Simulation summary

Crystal, Functional, Remark, 0 K thermochemical threshold energy [eV]
gas-phase dissociative ionization e⁻ + WEtCl5 → WCl5⁺ + C2H5 + 2 e⁻, r²SCAN-D4//ωB97X-D3(BJ), not checked against measurements, 9.26
dissociative electron attachment to gas-phase LaH2(NH2) forming NH2⁻ and LaH2, PBE0-D3(BJ)//ωB97X-D3(BJ), not checked against measurements, 3.51